First-principles data

PET-OMat-S (machine-learned potential) run on U3Fe2PtGa3 (P-6, no. 174) finished: G_Hill = 39.63 GPa, modulus of elasticity (Hill average) = 107.2 GPa, frequency of the highest optical mode at Γ in the computed cell = 268.5 1/cm, formation energy referenced to the P-62m phases of UPtGa and UFeGa = 2.767 meV atom⁻¹, ν_VRH = 0.353, longitudinal wave speed c_L in a polycrystal = 3.658 km/s
SevenNet-0 (machine-learned potential) run on Al4SnSiTe2 (I-4, no. 82) finished: G_Hill = 15.18 GPa, modulus of elasticity (Hill average) = 40.99 GPa, frequency of the highest optical mode at Γ in the computed cell = 369.4 1/cm, formation energy referenced to the I-42d phases of Al2SiTe and Al2SnTe = -1.075 meV atom⁻¹, ν_VRH = 0.351, longitudinal wave speed c_L in a polycrystal = 4.264 km/s
hybrid DFT (HSE06) run on Mg4HgSeTe4 (Imm2) finished: G_Hill = 14.19 GPa, modulus of elasticity (Hill average) = 37.99 GPa, ν_VRH = 0.338, longitudinal wave speed c_L in a polycrystal = 3.586 km/s, transverse elastic wave velocity in the polycrystal = 1.773 km/s, elastic Debye temperature θ_D = 185.4 K
EAM (force field) run on Ag2Au7Cu (Pm, no. 6) finished: G_Hill = 32.93 GPa, modulus of elasticity (Hill average) = 92.20 GPa, frequency of the highest optical mode at Γ in the computed cell = 159.3 1/cm, ν_VRH = 0.400, longitudinal wave speed c_L in a polycrystal = 3.428 km/s, transverse elastic wave velocity in the polycrystal = 1.401 km/s
SevenNet-l3i5 (machine-learned potential) run on Rh5Co8Ni3 (P3m1, no. 156) finished: G_Hill = 69.95 GPa, modulus of elasticity (Hill average) = 189.9 GPa, elastic stiffness constant C11 = 336.3 GPa, elastic stiffness constant C12 = 200.8 GPa, elastic stiffness constant C13 = 147.9 GPa, elastic stiffness constant C33 = 334.8 GPa
DFT-PBEsol run on ZrPd2Zn2 (P4/mbm) finished: G_Hill = 56.95 GPa, modulus of elasticity (Hill average) = 152.0 GPa, elastic stiffness constant C11 = 221.2 GPa, elastic stiffness constant C12 = 141.8 GPa, elastic stiffness constant C13 = 95.81 GPa, elastic stiffness constant C33 = 268.8 GPa
SevenNet-l3i5 (machine-learned potential) run on Y6Zn5Sn (Immm, no. 71) finished: G_Hill = 22.36 GPa, modulus of elasticity (Hill average) = 59.76 GPa, ν_VRH = 0.336
DFT-PBEsol run on Mg3CdZn4O8 (C2, no. 5) finished: G_Hill = 31.21 GPa, modulus of elasticity (Hill average) = 86.03 GPa, ν_VRH = 0.378
PET-OMAD-S (machine-learned potential) run on AlB2SbAs2 (Cm, no. 8) (remark: doubtful: it relaxed to a cell whose proportions differ from the given one's by over 8%) finished: G_Hill = 56.47 GPa, modulus of elasticity (Hill average) = 141.2 GPa, ν_VRH = 0.250, longitudinal wave speed c_L in a polycrystal = 5.810 km/s, transverse elastic wave velocity in the polycrystal = 3.353 km/s, elastic Debye temperature θ_D = 425.7 K
MACE-MPA-0 (machine-learned potential) run on TaNb3Ti2C6 (C2/m, no. 12) finished: G_Hill = 198.1 GPa, modulus of elasticity (Hill average) = 491.0 GPa, ν_VRH = 0.240, longitudinal wave speed c_L in a polycrystal = 8.544 km/s, transverse elastic wave velocity in the polycrystal = 5.000 km/s, elastic Debye temperature θ_D = 743.1 K
SevenNet-0 (machine-learned potential) run on Co2Ni3Al3 (Amm2) (remark: doubtful: it relaxed to a cell whose proportions differ from the given one's by over 8%) finished: G_Hill = 46.31 GPa, modulus of elasticity (Hill average) = 126.7 GPa, frequency of the highest optical mode at Γ in the computed cell = 361.9 1/cm, formation energy referenced to the Cmmm phases of Co5Al3 and Ni5Al3 = 26.63 meV atom⁻¹, ν_VRH = 0.368, longitudinal wave speed c_L in a polycrystal = 5.760 km/s
PET-OMAD-S (machine-learned potential) run on ordered Ta0.375Nb0.625N (P-6m2, no. 187) finished: G_Hill = 177.6 GPa, modulus of elasticity (Hill average) = 445.6 GPa, elastic stiffness constant C11 = 520.5 GPa, elastic stiffness constant C12 = 201.1 GPa, elastic stiffness constant C13 = 184.9 GPa, elastic stiffness constant C33 = 539.5 GPa